{"formula": "CeHf₂N₄", "sg": "No. 63", "xc": "r2SCAN", "cell volume per atom [Å³/atom]": 12.9}
{"formula": "KLaHf₂Au₄Ga₄", "sg": "No. 187", "xc": "r2SCAN+rVV10", "mass density [g/cc]": 10.30, "formation energy with respect to competing phases [meV/atom]": 24, "cohesive energy per atom [eV per atom]": 4.41, "D(EF) [per eV per atom]": 0.47}
{"formula": "CsSc₃Te₅", "sg": "No. 11", "xc": "G₀W₀@r2SCAN (with r2SCAN's spin-orbit coupling added)", "smallest direct bandgap in single-shot GW (G₀W₀) with spin–orbit effects [eV]": 1.20, "calculated G0W0+SOC direct–fundamental gap difference [eV]": 0.00}
{"formula": "Zr₂VRe₃", "sg": "No. 166", "xc": "r2SCAN", "mass density [g/cc]": 12.80, "formation energy with respect to competing phases [meV/atom]": -26, "cohesive energy per atom [eV per atom]": 6.88, "D(EF) [per eV per atom]": 0.69}
{"formula": "K₄Pd₃S₂", "sg": "No. 164", "xc": "r2SCAN", "bulk modulus B [GPa]": 28}
{"formula": "La₄W₆O₂₃F", "sg": "No. 7", "xc": "HSE06", "ΔEf [eV per atom]": -2.69}
{"formula": "Ag₁₄RhI₃F₁₂", "sg": "No. 12", "xc": "r2SCAN", "mass density [g/cc]": 7.49, "formation energy with respect to competing phases [meV/atom]": 96, "cohesive energy per atom [eV per atom]": 2.92}
{"formula": "CaAu₂Ge₂", "sg": "No. 139", "xc": "r2SCAN", "ΔEf [eV per atom]": -0.46}